Calculated properties

| Crystal | Symmetry | Functional | Average electron effective mass [mₑ] |
|---|---|---|---|
| thallium monofluoride | F4̄3m, #216 | PBEsol | 0.52 |
| orthorhombic perovskite lanthanum scandium oxide | - | PBEsol | 1.23 |